formula, space group, system, method, remark, result
TaNb4Cu4Si4, "I4/m, tetragonal", "neutral Nb-site vacancy, 26-atom cell", HSE12s, -, N(E) within ~0.4 eV of EF 0.313 states/eV per atom
Pb4SnSe2Te3 (010) surface, "Cm, monoclinic", 6.7 Å film, PET-OMAD-S (machine-learned potential), -, surface energy γ 0.5 J/m2
FrK2F3, "P-3m1, trigonal", "Ba on the Fr site, 1 in 9", HSE, -, maximum atom-resolved spin moment 0.014 μB
V4W3Mn (110) surface, "P4/mmm, tetragonal", 4.2 Å film, HSE, -, WF 4.8 eV
CaMo2O4, "Cmcm, orthorhombic", "neutral Mo-site vacancy, 42-atom cell, from the pure elements", HSE, doubtful: it includes the strain energy of another functional's geometry, defect formation energy -1.4 eV
Ca8BiSbTe4Br2, C222, -, GGA-PBEsol, doubtful, conduction-band effective mass 0.27 m_0
Ti3TaRu3Co, "P4mm, tetragonal", "neutral antisite Co on the Ru sublattice (next to 1 Co, 5 Ru and 8 Ti), 32-atom cell", GGA-PBEsol, -, N(E) within ~0.4 eV of EF 0.653 states/eV per atom; spin polarisation near the Fermi level 12.95 %; M_tot per cell 6.999 μB; maximum atom-resolved spin moment 1.251 μB
TiPt6Ga, "P4/mmm, tetragonal", "neutral Pt-site vacancy (next to 8 Pt and 4 Ti), 32-atom cell, from the pure elements", r²SCAN+SOC, doubtful, defect formation energy 1.8 eV
RaSnF6, R-3, "neutral Li interstitial, 24-atom cell", rev-vdW-DF2, -, M_tot per cell 1.002 μB; maximum atom-resolved spin moment 0.417 μB
W2B, I4/mcm, "Nb substituting for W, 1 in 16", GGA-PBEsol, -, N(E) within ~0.4 eV of EF 0.536 states/eV per atom
SnSi5C2Ge4, "P3m1, trigonal", "neutral Ge-site vacancy (site 3 of 4), 36-atom cell", r²SCAN, -, N(E) within ~0.4 eV of EF 0.180 states/eV per atom
MgZnSn, "Cmc2_1, orthorhombic", "Cd on the Zn site, 1 in 8", OFR2, doubtful: it includes the strain energy of another functional's geometry, substitution energy 0.2 eV
VPt6Pd, P4/mmm, "neutral Pd vacancy, 32-atom cell, from the pure elements", r²SCAN, doubtful: it includes the strain energy of another functional's geometry, defect formation energy 0.8 eV
Pb6S5Se, "P-3m1, trigonal", "neutral S-site vacancy (site 1 of 3), 36-atom cell", DD-r²SCANH, -, calculated width of the largest electronic gap close to EF 0.613 eV; calculated energy gap between occupied and unoccupied states 0.613 eV
Sn2AsTe, R-3m, "(11-20) surface, 6.3 Å film", r²SCAN, -, average nearest-neighbor distance 2.877 Å; slab thickness between the outermost nuclei 4.133 Å; separation of the closest pair of atoms 2.786 Å
Na2UI6, "R-3, rhombohedral", "sheet, 1 layer", rVV10, -, VBM depth below vacuum 5.6 eV